DFT results

At the r2SCAN+rVV10 level, melt-quenched amorphous 40.4Al2O3-21.1La2O3-14B2O3-24.6SiO2 (mol%) (remark: a learned potential made the glass; this method failed its lab check; its conductivities tend to be low) shows an Allen-Feldman thermal conductivity at 100 K of 0.390 W/(m·K), an Allen-Feldman thermal conductivity at 150 K of 0.549 W/(m·K), an Allen-Feldman thermal conductivity at 200 K of 0.663 W/(m·K), an Allen-Feldman thermal conductivity at 250 K of 0.744 W/(m·K), an Allen-Feldman thermal conductivity at 400 K of 0.878 W/(m·K) and an Allen-Feldman thermal conductivity at 500 K of 0.922 W/(m·K).

At the r2SCAN+rVV10 level, amorphous Al50Sr32Ti18 oxide (remark: a learned potential made the glass; this method failed its lab check; its conductivities tend to be low) shows an Allen-Feldman thermal conductivity at 600 K of 0.974 W/(m·K).

According to r2SCAN+rVV10, melt-quenched amorphous Ge27Se45Te28 (remark: a learned potential made the glass; this method failed its lab check; its conductivities tend to be low) has an Allen-Feldman thermal conductivity at 600 K of 0.130 W/(m·K).

At the r2SCAN+rVV10 level, melt-quenched amorphous Si0.69Ca0.31O0.644N0.697 (remark: a learned potential made the glass; this method failed its lab check; its conductivities tend to be low) shows an Allen-Feldman thermal conductivity at 100 K of 0.430 W/(m·K), an Allen-Feldman thermal conductivity at 150 K of 0.624 W/(m·K), an Allen-Feldman thermal conductivity at 200 K of 0.761 W/(m·K), an Allen-Feldman thermal conductivity at 250 K of 0.859 W/(m·K), an Allen-Feldman thermal conductivity at 400 K of 1.03 W/(m·K) and an Allen-Feldman thermal conductivity at 500 K of 1.09 W/(m·K).

According to r2SCAN+rVV10, melt-quenched amorphous 69.5ZrO2-23.5TiO2-7Ta2O5 (mol%) (remark: a learned potential made the glass; this method failed its lab check; its conductivities tend to be low) has an Allen-Feldman thermal conductivity at 100 K of 0.473 W/(m·K), an Allen-Feldman thermal conductivity at 150 K of 0.683 W/(m·K), an Allen-Feldman thermal conductivity at 200 K of 0.837 W/(m·K), an Allen-Feldman thermal conductivity at 250 K of 0.946 W/(m·K), an Allen-Feldman thermal conductivity at 400 K of 1.12 W/(m·K) and an Allen-Feldman thermal conductivity at 500 K of 1.18 W/(m·K).

At the r2SCAN+rVV10 level, melt-quenched amorphous Sb42As19Se39 (remark: a learned potential made the glass; this method failed its lab check; its conductivities tend to be low) shows an Allen-Feldman thermal conductivity at 600 K of 0.171 W/(m·K).

At the r2SCAN+rVV10 level, melt-quenched amorphous Ge27Si22Sb12Se39 (remark: a learned potential made the glass; this method failed its lab check; its conductivities tend to be low) shows an Allen-Feldman thermal conductivity at 100 K of 0.167 W/(m·K), an Allen-Feldman thermal conductivity at 150 K of 0.179 W/(m·K), an Allen-Feldman thermal conductivity at 200 K of 0.185 W/(m·K), an Allen-Feldman thermal conductivity at 250 K of 0.188 W/(m·K), an Allen-Feldman thermal conductivity at 400 K of 0.191 W/(m·K) and an Allen-Feldman thermal conductivity at 500 K of 0.192 W/(m·K).

At the r2SCAN+rVV10 level, melt-quenched amorphous 40.8La2O3-59.2ZrO2 (mol%) (remark: a learned potential made the glass; this method failed its lab check; its conductivities tend to be low) shows an Allen-Feldman thermal conductivity at 600 K of 0.866 W/(m·K).

At the r2SCAN+rVV10 level, melt-quenched amorphous Si0.93Zr0.07O1.455N0.364 (remark: a learned potential made the glass; the cells have voids; this method failed its lab check; its conductivities tend to be low) shows an Allen-Feldman thermal conductivity at 600 K of 1.11 W/(m·K).

At the r2SCAN+rVV10 level, melt-quenched amorphous Si0.4Al0.31Hf0.29O1.208N0.425 (remark: a learned potential made the glass; this method failed its lab check; its conductivities tend to be low) shows an Allen-Feldman thermal conductivity at 100 K of 0.339 W/(m·K), an Allen-Feldman thermal conductivity at 150 K of 0.496 W/(m·K), an Allen-Feldman thermal conductivity at 200 K of 0.617 W/(m·K), an Allen-Feldman thermal conductivity at 250 K of 0.708 W/(m·K), an Allen-Feldman thermal conductivity at 400 K of 0.869 W/(m·K) and an Allen-Feldman thermal conductivity at 500 K of 0.925 W/(m·K).

At the r2SCAN+rVV10 level, melt-quenched amorphous Ge34Si23Se43 (remark: a learned potential made the glass; this method failed its lab check; its conductivities tend to be low) shows an Allen-Feldman thermal conductivity at 100 K of 0.180 W/(m·K), an Allen-Feldman thermal conductivity at 150 K of 0.196 W/(m·K), an Allen-Feldman thermal conductivity at 200 K of 0.203 W/(m·K), an Allen-Feldman thermal conductivity at 250 K of 0.207 W/(m·K), an Allen-Feldman thermal conductivity at 400 K of 0.212 W/(m·K) and an Allen-Feldman thermal conductivity at 500 K of 0.213 W/(m·K).

According to r2SCAN+rVV10, melt-quenched amorphous 57Al2O3-43Bi2O3 (mol%) (remark: a learned potential made the glass; this method failed its lab check; its conductivities tend to be low) has an Allen-Feldman thermal conductivity at 600 K of 0.801 W/(m·K).

According to r2SCAN+rVV10, melt-quenched amorphous 55HfO2·45ZrO2 (remark: a learned potential made the glass; this method failed its lab check; its conductivities tend to be low) has an Allen-Feldman thermal conductivity at 600 K of 1.03 W/(m·K).

According to r2SCAN+rVV10, melt-quenched amorphous 50.3TiO2-17Nb2O5-32.7SiO2 (mol%) (remark: a learned potential made the glass; this method failed its lab check; its conductivities tend to be low) has an Allen-Feldman thermal conductivity at 100 K of 0.429 W/(m·K), an Allen-Feldman thermal conductivity at 150 K of 0.600 W/(m·K), an Allen-Feldman thermal conductivity at 200 K of 0.722 W/(m·K), an Allen-Feldman thermal conductivity at 250 K of 0.812 W/(m·K), an Allen-Feldman thermal conductivity at 400 K of 0.969 W/(m·K) and an Allen-Feldman thermal conductivity at 500 K of 1.02 W/(m·K).

According to r2SCAN+rVV10, melt-quenched amorphous C56H44 (ρ = 1.587 g/cm³) (remark: a learned potential made the glass; this method failed its lab check; its conductivities tend to be low) has an Allen-Feldman thermal conductivity at 100 K of 0.324 W/(m·K), an Allen-Feldman thermal conductivity at 150 K of 0.469 W/(m·K), an Allen-Feldman thermal conductivity at 200 K of 0.586 W/(m·K), an Allen-Feldman thermal conductivity at 250 K of 0.680 W/(m·K), an Allen-Feldman thermal conductivity at 400 K of 0.877 W/(m·K) and an Allen-Feldman thermal conductivity at 500 K of 0.959 W/(m·K).

According to r2SCAN+rVV10, melt-quenched amorphous Ga10Ge25Se65 (remark: a learned potential made the glass; this method failed its lab check; its conductivities tend to be low) has an Allen-Feldman thermal conductivity at 600 K of 0.163 W/(m·K).